1. orthorhombic NbKS$_3$ (space group Amm2, No. 38): r2SCAN meta-GGA (remark: doubtful: it relaxed to a cell whose proportions differ from the given one's by over 8%) computed VBM–CBM gap 0.9 eV
2. AlB2P3 (space group P63mc): DFT-LDA (remark: doubtful: the gap is so narrow that the bands may be crossed or inverted) computed VBM–CBM gap 0.1 eV
3. Fe3Co3Pt4 (space group P3m1): HSE12s computed VBM–CBM gap 0.0 eV
4. orthorhombic CuRh$_2$NbTi (space group Ama2, No. 40): HISS computed VBM–CBM gap 0.0 eV
5. monoclinic C$_3$BrN (space group P2$_1$/m, No. 11), P = 4 GPa: r2SCAN+D3(BJ) computed VBM–CBM gap 3.1 eV
6. Ge2HgS2Te (space group P-3m1): HSE06 hybrid DFT (remark: doubtful) computed VBM–CBM gap 0.4 eV
7. rhombohedral MgZn$_2$La$_4$ (space group R$\bar{3}$m, No. 166): AM05 computed VBM–CBM gap 0.0 eV
8. trigonal HgCd$_2$Se$_2$Te (space group P3m1, No. 156): HSEsol computed VBM–CBM gap 0.3 eV
9. orthorhombic VTaSc$_2$O$_8$ (space group Amm2, No. 38): HSE06 hybrid DFT computed VBM–CBM gap 4.8 eV
10. tetragonal Al$_3$AgNiCo (space group P4mm, No. 99): HSE06 hybrid DFT computed VBM–CBM gap 0.0 eV
11. NaPuCO5 (space group P63/mmc): PBE0 computed VBM–CBM gap 5.2 eV
12. monoclinic Ge$_3$STe$_2$ (space group Cm, No. 8): r2SCAN meta-GGA computed VBM–CBM gap 0.6 eV